Calculated properties

Crystal	Space group	Functional	Formation energy [eV/atom]
Hf2N3H2	R-3m	rev-vdW-DF2	-1.21
La2Cu9Ti8Ru4O36	Immm	r2SCAN meta-GGA	-2.15
NiCd4	Im-3m	revTPSS	0.09
lithium hexafluoroantimonate (LiSbF6)	R-3	r2SCAN meta-GGA	-2.74
molybdenum diphosphide (MoP2)	Pm	r2SCAN meta-GGA	-0.39
V2MoC3	C2/m	r2SCAN meta-GGA	-0.31
Ba5Ta8Te9	Cmmm	r2SCAN meta-GGA	-1.07
Ba2HoGaSe5	P-1	HSE06 hybrid DFT	-1.87
Pt2Zn	I4/mmm	r2SCAN meta-GGA	-0.44
Sb2Se2S	R-3m	HSE06+D3	-0.26
KIr3O6	P-31m	r2SCAN meta-GGA	-0.93
La3Pd4H12	Im-3m	r2SCAN meta-GGA	-0.50
Ta2ReAu	P4/nmm	r2SCAN meta-GGA	-0.26
KGaMo3O8	P63mc	r2SCAN meta-GGA	-1.97
HgIn2Te2	P21/m	r2SCAN+rVV10	-0.27
Sc2Ti2N4H	Fd-3m	r2SCAN meta-GGA	-1.63